Task: estimate the rev-vdW-DF2 result for the band of the bend of OH bonded to Si (mixed with the Si-O stretch of OH bonded to Si; motion of the slab's own bonds; the higher in wavenumber of 2 such; 4 modes per cell) at the reacting site before the step O-SiMe3* + BCl3 → O-BCl2* + SiMe3Cl (earlier: SiMe3(NMe2) binds at O-H and loses NMe2 as HNMe2) on α-cristobalite SiO2(101) surface with 4.9 single silanol groups per nm² (lateral cell size 1.6 nm²) (remark: such values missed their lab check in r2SCAN+rVV10).
Answer: intensity-weighted mean harmonic frequency 974 cm-1

Q: What does r2SCAN+rVV10 give for a gain peak (mostly the O-H stretch of hydrogen-bonded OH bonded to two Zn) in the infrared difference spectrum (after less before, reacting groups only, field normal to the surface, 20 cm-1 line width) of the step O-H* + O-ZnEt* → (O)2Zn* + C2H6 (earlier: ZnEt2 binds at O-H and loses Et as C2H6) on amorphous InGaZnO4 surface carrying 6.9 × 10¹⁴ OH/cm² (lateral cell size 1.2 nm²) (remark: such values missed their lab check in r2SCAN+rVV10; one small patch, and a learned potential made the glass; the product may have lower forms)?
A: The harmonic vibrational frequency is 3663 cm-1.

Task: estimate the PBEsol result for the band of the Ru-F stretch of F bonded to Mo and Ru (mixed with the antisymmetric Mo-F stretch of F bonded to Mo and Ru; 3 modes per cell) at the reacting site after the step MoF6 → MoF5* + F* on bare (0001)-oriented Ru (lateral cell size 1.0 nm²) (remark: such values missed their lab check in r2SCAN+rVV10; the product may have lower forms).
Answer: intensity-weighted mean harmonic frequency 343 cm-1

Q: What does PBEsol give for the band of the O-H stretch of hydrogen-bonded OH bonded to two Hf (4 modes per cell) on hydroxylated (001) surface of monoclinic HfO2 with 7.6 bridging OH groups per nm² (lateral cell size 1.1 nm²) (remark: such values missed their lab check in r2SCAN+rVV10)?
A: The intensity-weighted mean harmonic frequency is 3146 cm-1.

Task: estimate the r2SCAN+rVV10 result for the band of the wag of H bonded to B and Ge (mixed with the rock of BH2 bonded to two Ge; twist of BH2 bonded to two Ge; one mode per cell) at the reacting site after the step B2H6(g) → BH3* + BH3(g) (at two bonded surface atoms (bare Ge and bare Ge)) on otherwise H-covered Si(110) (1.3 nm² cell) (remark: the product may have lower forms).
Answer: harmonic vibrational frequency 466 cm-1 and harmonic wavenumber with deuterium substituted for hydrogen 340 cm-1